Simulation summary

transfer of the cyclo[C(CH2)CHCHCHCH] ligand from Ir(cyclo[C(CH2)CHCHCHCH])(chd)* to the Ir(211) surface, leaving Ir(chd)*, chd: 1,3-cyclohexadiene / harmonic transition-state theory on r2SCAN+rVV10//rev-vdW-DF2 (remark: the same calculation in rev-vdW-DF2 missed its lab check on barriers; a pose with a barely broken bond is lower; an earlier saddle may be higher) / log10 of the forward rate constant in s⁻¹ (200 °C) 11.6 / log10 of the forward rate constant in s⁻¹ (300 °C) 11.9 / log10 of the forward rate constant in s⁻¹ (400 °C) 12.2
the reaction CN* → C* + N* on Ru(10-15) / harmonic transition-state theory on r2SCAN+rVV10//rev-vdW-DF2 (remark: the same calculation in rev-vdW-DF2 missed its lab check on barriers) / log10 of the forward rate constant in s⁻¹ (200 °C) -2.4 / log10 of the forward rate constant in s⁻¹ (300 °C) 0.3 / log10 of the forward rate constant in s⁻¹ (400 °C) 2.2 / log10 of the backward rate constant in s⁻¹ (300 °C, per site at unit coverages) -0.8
cleavage of SiH* to H* + Si* on Mo(110) with a preadsorbed F adlayer of areal density 10.7 nm⁻², 1.12 nm² cell / harmonic transition-state theory on rev-vdW-DF2 (remark: this method missed its lab check on clean surfaces' barriers; the layer rearranges into a higher form than its reference, and a lower one may exist; the layer has a lower arrangement that the search missed; the saddle is mainly another motion than the bond's breaking) / log10 of the forward rate constant in s⁻¹ (200 °C) 10.7 / log10 of the forward rate constant in s⁻¹ (300 °C) 11.1 / log10 of the forward rate constant in s⁻¹ (400 °C) 11.4 / log10 of the backward rate constant in s⁻¹ (300 °C, per site at unit coverages) 9.9
reaction RhCp(CO)2* → Rh(cyclo[CCHCHCHCH])(CO)2* + H* on Rh(111) precovered with 1.3 (Cp) per nm², 1.57 nm² cell / harmonic transition-state theory on r2SCAN+rVV10//rev-vdW-DF2 (remark: the same calculation in rev-vdW-DF2 missed its lab check on clean surfaces' barriers; it may split as it lands; the barrier may be too high, as the path starts above the reactants' lowest state; the slab's lower magnetic state isn't used; may be too fast, as any rise to the separated fragments isn't counted) / log10 of the forward rate constant in s⁻¹ (200 °C) 8.8 / log10 of the forward rate constant in s⁻¹ (300 °C) 9.5 / log10 of the forward rate constant in s⁻¹ (400 °C) 10.0